Q: What does MACE-MPA-0 (machine-learned potential) give for In2Al2SbAs3 (P-4m2) (-0.75% uniaxial strain along [001]) (remark: without LO-TO splitting)?
A: The top zone-centre optical mode is 318 1/cm.

Q: What does r2SCAN meta-GGA give for BaHgPH (P4/nmm, no. 129) (remark: without LO-TO splitting)?
A: The top zone-centre optical mode is 805 1/cm.

Task: estimate the r2SCAN meta-GGA result for BeZn$_{4}$SSe$_{4}$ (R3m, no. 160) (remark: without LO-TO splitting).
Answer: top zone-centre optical mode 527 1/cm

Q: What does HSE06 hybrid DFT give for TiAl3-type Pd$_{3}$In (P = 7.5 GPa) (remark: without LO-TO splitting)?
A: The top zone-centre optical mode is 222 1/cm.

Q: What does r2SCAN meta-GGA give for Mg$_{4}$SnS$_{4}$Te (R3m, no. 160) (constrained to the Cd$_{4}$SnS$_{4}$Te lattice) (remark: without LO-TO splitting)?
A: The top zone-centre optical mode is 323 1/cm.

Q: What does r2SCAN meta-GGA give for Ga5As2Sb3 (R3m) (remark: without LO-TO splitting)?
A: The top zone-centre optical mode is 258 1/cm.

Task: estimate the PET-MAD-S 1.6+D3(BJ) (machine-learned potential) result for SnPtS$_{2}$Se$_{2}$ (C2/m, no. 12) (-1.6% [001] uniaxial strain) (remark: without LO-TO splitting).
Answer: top zone-centre optical mode 326 1/cm

Task: estimate the DFT (PBEsol) result for Zr$_{2}$RuIn (P4/mmm, no. 123) (remark: without LO-TO splitting).
Answer: top zone-centre optical mode 210 1/cm

Task: estimate the HSE06 hybrid DFT result for VP$_{2}$ (C2/m, no. 12) (remark: without LO-TO splitting).
Answer: top zone-centre optical mode 487 1/cm

Q: What does SevenNet-0 (machine-learned potential) give for CdHg5S4Te2 (P3m1) (remark: without LO-TO splitting)?
A: The top zone-centre optical mode is 256 1/cm.

Q: What does DFT (PBEsol) give for Rb$_{2}$NbSeCl$_{5}$ (I4mm, no. 107) (P = 4 GPa) (remark: without LO-TO splitting)?
A: The top zone-centre optical mode is 356 1/cm.

Task: estimate the r2SCAN meta-GGA result for ordered In$_{0.75}$Al$_{0.25}$As (Amm2, no. 38) (remark: without LO-TO splitting).
Answer: top zone-centre optical mode 331 1/cm

Q: What does MACE-MPA-0 (machine-learned potential) give for NaCaMgInBr$_{6}$ (R3, no. 146) (remark: without LO-TO splitting)?
A: The top zone-centre optical mode is 202 1/cm.

Task: estimate the DFT (PBEsol) result for In$_{4}$GaBP$_{6}$ (C222, no. 21) (remark: without LO-TO splitting).
Answer: top zone-centre optical mode 560 1/cm

Q: What does DFT (PBEsol) give for LaYTa$_{2}$O$_{8}$ (C2, no. 5) (remark: without LO-TO splitting)?
A: The top zone-centre optical mode is 796 1/cm.

Q: What does MACE-MPA-0 (machine-learned potential) give for ilmenite-type ZnSiO$_{3}$ (uniaxial [1-100] strain of -2.25%, laterally clamped) (remark: without LO-TO splitting)?
A: The top zone-centre optical mode is 772 1/cm.

Task: estimate the r2SCAN meta-GGA result for SrIr$_{2}$O$_{6}$ (P-31m, no. 162) (+3.6% [11-20]/[1-100] shear strain) (remark: doubtful; without LO-TO splitting).
Answer: top zone-centre optical mode 675 1/cm

Q: What does r2SCAN meta-GGA give for TaRhNi4 (F-43m) (+1.5% biaxial strain in the (001) plane, other dimensions held) (remark: without LO-TO splitting)?
A: The top zone-centre optical mode is 409 1/cm.

Q: What does SevenNet-l3i5 (machine-learned potential) give for Hf$_{3}$CO$_{2}$ (I4/mmm, no. 139) (remark: without LO-TO splitting)?
A: The top zone-centre optical mode is 671 1/cm.

Q: What does DFT (PBEsol) give for KCaIrH$_{6}$ (F-43m, no. 216) (remark: without LO-TO splitting)?
A: The top zone-centre optical mode is 2017 1/cm.

Task: estimate the r2SCAN+D3(BJ) result for Na2TlNbO4 (I-42m) (remark: without LO-TO splitting).
Answer: top zone-centre optical mode 809 1/cm

Task: estimate the DFT (PBEsol) result for CaB$_{2}$HfO$_{6}$ (R-3c, no. 167) ((0001) in-plane biaxial strain of -3.6%, no out-of-plane cell relaxation) (remark: without LO-TO splitting).
Answer: top zone-centre optical mode 1301 1/cm

Q: What does r2SCAN meta-GGA give for CuIn (P63/mmc) (remark: without LO-TO splitting)?
A: The top zone-centre optical mode is 237 1/cm.

Task: estimate the PET-OMat-S (machine-learned potential) result for MgScInZn (Pmmm, no. 47) (remark: without LO-TO splitting).
Answer: top zone-centre optical mode 257 1/cm